Compound; Functional; Remark; Zr-C bond length in the transition state (breaking bond) [Å]; Magnitude of the imaginary frequency at the transition state in the rigid-slab approximation [1/cm]; net Bader charge of the adsorbate at the transition state [e]; Zero-point energy correction to the forward activation energy [eV]
reaction Zr(CH3)2Cp2* → Zr(CH3)Cp2* + CH3* on Al-terminated D023-ZrAl3(110); rev-vdW-DF2; "the barrier may be too low, as DFT didn't follow the whole path; the barrier may be far too high, as the path may not begin at the reactant's lowest pose"; 3.63; 90; -0.80; -0.06